Calculated properties

[DFT-HSE06] stannite CuInS4Zn2, (100) surface plane, film 10.8 angstroms in thickness: E_vac − E_CBM = 3.3 eV
[MACE-MPA-0 (machine-learned potential)] Ni2SbZr2 (P4/mbm, tetragonal): average volume per atom = 17 Å³/atom
[DFT-PBEsol] Cd3Zn2S2Te3 (R3m): average volume per atom = 28 Å³/atom
[DFT-HSE06] Mn2SiTa (Fm-3m, cubic), (110) surface plane, film 4.1 angstroms in thickness: theoretical band gap Eg = 0.0 eV
[rVV10] CaGaInLa (F-43m, cubic) (remark: doubtful: it includes the strain energy of another functional's geometry): formation enthalpy = -0.5 eV per atom
[PBEsol+DMFT] L12 AlNi3, point defect Li_Ni, substitution level 1/24: largest paramagnetic-state d-shell local moment at long times = 0.187 μ_B, instantaneous d-shell moment (maximum over sites) = 1.009 μ_B
[HSE12] Ba4Ca5 (I4/mmm, tetragonal): N(E) within ~0.4 eV of EF = 1.093 states/eV per atom
[DFT-HSE06] Co2PtCu2 (Immm) (remark: doubtful: the cells may be in different spin or electronic states, so their differences needn't come from the stated change): N(E) within ~0.2 eV of EF = 0.290 states/eV per atom, spin polarisation in the vicinity of the Fermi level = -27.40 %, largest atomic spin magnetic moment = 2.246 μ_B
[DFT-PBEsol] Ir2Co2NiAl5, (110) film, about 8 Å thick ({101} on the underlying tetragonal axes): N(E) within ~0.2 eV of EF = 0.608 states/eV per atom
[DFT-PBEsol] Ag6SnZn6 (C2/m, monoclinic), point defect V_Ag^{0} (site 3 of 3), vs. pure elements, 26 atoms/cell: formation energy E_f = 0.9 eV
[HISS] Ga2SnI6 (R3) (remark: doubtful): me* = 0.52 m_0
[SOGGA] fluorite-type PtAl2 (Fm-3m), Cr substituting for Pt, 1 in 8: N(E) within ~0.4 eV of EF = 0.471 states/eV per atom, spin polarisation in the vicinity of the Fermi level = -10.12 %, net magnetic moment of the simulation cell (spin only) = 3.232 μ_B, largest atomic spin magnetic moment = 2.911 μ_B
[DFT-HSE06] AgZnInSe3 (Cm): theoretical widest DOS gap near the Fermi level EF = 0.920 eV, theoretical E_gap (HOMO-LUMO) = 0.920 eV
[DFT-PBEsol] palmierite-type O8Sr3V2, point defect Hf_V, substitution level 1/4: ΔE_sub = 2.1 eV
[DFT-r2SCAN] orthorhombic N2SiZn (Pna21, orthorhombic), point defect Rh_Zn, substitution level 1/8: net magnetic moment of the simulation cell (spin only) = 3 μ_B, largest atomic spin magnetic moment = 1.786 μ_B
[OFR2] Rh6Si4Y (P-6m2, hexagonal): N(E) within ~0.4 eV of EF = 0.375 states/eV per atom
[MACE-MPA-0 (machine-learned potential)] Cd3CsLiO4 (Cm, monoclinic), point defect V_O^{0} (site 3 of 4), vs. pure elements, 27 atoms/cell: formation energy E_f = 3.2 eV
[DFT-r2SCAN] Tl2ReCl6 (Fm-3m), (111) surface, 5.6 Å film (remark: not the ground state): surface energy σ = 0.1 J/m2
[r²SCAN+rVV10] Ag2CdGeS4 (I-42m, tetragonal), (100) surface plane, film 13.9 angstroms in thickness: ionisation energy = 6.3 eV
[DFT-r2SCAN] GeSi4Sn3 (Pmm2, orthorhombic), point defect Co_Si (site 3 of 3), substitution level 1/16: N(E) within ~0.4 eV of EF = 0.157 states/eV per atom
[DFT-PBEsol] Sc5As4S (I4/m), Sb substituting for As, 1 in 16: N(E) within ~0.4 eV of EF = 0.247 states/eV per atom
[DFT-PBEsol] VRh (P4/mmm), (110) surface, 15.3 Å film: electron work function = 4.7 eV
[DFT-HSE06] BeF3Rb (P212121, orthorhombic), point defect V_F^{0} (site 1 of 3), vs. pure elements, 40 atoms/cell: formation energy E_f = 7.1 eV
[DFT-HSE06] SrPtGa (P-6m2), neutral C interstitial, 24-atom cell, from the pure elements (remark: doubtful: it includes the strain energy of another functional's geometry): formation energy E_f = 2.6 eV
[OFR2] Cu2La3 (I4/mmm, tetragonal) (remark: doubtful: it includes the strain energy of another functional's geometry): formation enthalpy = -0.1 eV per atom
[DFT-r2SCAN] S8Sn2TiV (C2/m, monoclinic), point defect Ti_i^{0}, 24-atom supercell: N(E) within ~0.4 eV of EF = 0.265 states/eV per atom, spin polarisation in the vicinity of the Fermi level = 54.01 %, net magnetic moment of the simulation cell (spin only) = 5.505 μ_B, largest atomic spin magnetic moment = 1.824 μ_B
[HSEsol] AuCl3Fr (I4/mmm, tetragonal): theoretical widest DOS gap near the Fermi level EF = 1.814 eV, theoretical E_gap (HOMO-LUMO) = 1.629 eV
[vdW-DF2] Mg4Pt5Y (P4/mmm, tetragonal), point defect V_Pt^{0} (site 1 of 3), vs. pure elements, 40 atoms/cell (remark: doubtful: it includes the strain energy of another functional's geometry): formation energy E_f = 1.7 eV
[HISS] Ir2RhTe6 (C2/m, monoclinic), point defect Bi_Te (next to 3 Ir), 8.33% Bi substitution: N(E) within ~0.4 eV of EF = 0.195 states/eV per atom
[DFT-r2SCAN] AsFSrZn (P4/nmm, tetragonal): formation enthalpy = -2.1 eV per atom
[optB88-vdW] IrTiZn2 (F-43m, cubic), (110) surface plane, film 8.6 angstroms in thickness (remark: doubtful: it includes the strain energy of another functional's geometry): surface energy σ = 1.6 J/m2
[revTPSS] CaMg2S3 (P-3m1, trigonal), (11-20) surface plane, film 9.4 angstroms in thickness: theoretical band gap Eg = 2.2 eV